Calculated properties

[rigid-ion Morse (force field)] Ba2GeO4 (Fddd) (remark: without LO-TO splitting): top zone-centre optical mode = 860 cm-1
[HISS+SOC] InGa2Te2Se (Cm): computed bandgap energy = 1.77 eV